Computed values

Crystal	System	Method	Mean distance from C to 3 O neighbours (for the defect's C) [Å]
alpha-Al₂O₃	complex formed by C substituting for Al and Mg substituting for Al, C1-symmetric defect with net charge -1	PBEsol at r2SCAN's lattice	1.397